According to LDA on r²SCAN+rVV10 geometries, a free-standing (001) film of 6 cation layers cut from polar orthorhombic (Pca21) HfO2 (polar axis c, 1×2 cell, with 2 × (OH⁻ added on the positive face and H⁺ added on the negative face), doped with 2 Al for Hf and 1 O vacancy per 52 Å² cell, dopants in the middle layers) (remark: not checked against measurements; the doped film is only metastable) has a ΔE_sol vs. corundum and monoclinic HfO2 of 1.140 eV per Al.
At the LDA on r²SCAN+rVV10 geometries level, a free-standing (001) film of 6 cation layers cut from polar orthorhombic (Pca21) ZrO2 (polar axis c, 1×2 cell, with 2 × (OH⁻ added on the positive face and H⁺ added on the negative face), doped with 1 Al for Zr and 1 interstitial H per 53 Å² cell, dopants in the outermost cation layer at the polarization's negative face) (remark: not checked against measurements) shows a dissolution energy of aluminium from α-alumina and H2O, with monoclinic ZrO2 as by-product of -0.925 eV per Al.